DFT results

Formula & Symmetry & Functional & Average volume of yttrium atoms by Bader partitioning [Å³] & Average volume of magnesium atoms by Bader partitioning [Å³] & Average volume of nickel atoms by Bader partitioning [Å³] \\
\hline
Y$_{2}$MgNi$_{2}$ & #71 & r2SCAN & 17.5 & 8.9 & 27.8 \\